Computed values

Compound  Space group  Case  Theory  Remark  Result
Sb2S3  -  sheet, +2% uniaxial strain in its plane, at right angles to a shortest lattice vector  r2SCAN  doubtful: the k-points may have missed a band edge, or a crossing of bands  directional harmonic mean hole mass ⟨1/m_h*⟩⁻¹ 1.434 mₑ
AlSn  P6̄m2  [0001] axis strained uniaxially by -4.5%  PBE  -  cell volume per atom 24.8 Å3/atom
K4PI  R-3m  -  PET-OMAD-S (machine-learned potential)  -  softest optical mode frequency at q = 0 (negative if unstable) 48.33 cm⁻¹
Ni₂MnIn  Fm3̄m  -2.4% (001) biaxial strain  PBEsol  -  calculated energy band gap 0.00 eV